Calculated properties

At the DFT-HSE06 level, ordered Zn2Ta0.5Nb0.5N3 (Cm) shows a K0 of 153 GPa.
According to OFR2, RuAl5 (P-3m1) has a N(E) within ~0.2 eV of EF of 0.460 states/eV per atom.
According to r2SCAN+SOC, HfNi4Cu (F-43m) has an average volume per atom of 12 Å³/atom.
At the DFT-PBEsol level, zinc(II) selenide (Cm) shows a maximum zone-centre vibrational frequency of the computational cell of 226.9 cm-1.